Crystal  Symmetry  Theory  Splitting of the top two valence bands [eV]
PbTlF₃  R3c  r2SCAN  0.37
SnCuSbSe₃  P2₁/m  r2SCAN+rVV10  0.28
Mo₂RhTlO₈  P3̄m1  r2SCAN  0.09
KC₂O₂N₅  P1̄  r2SCAN  0.06
BaAgScSeS2  Cmcm  r2SCAN  0.01
BiAg₂CsS₃  P2₁/c  r2SCAN+rVV10  0.00
Sn₂Bi₂Te₂S₃  P3̄m1  r2SCAN+rVV10  0.79
CuYSrTeSe₂  Cmcm  r2SCAN+rVV10  0.09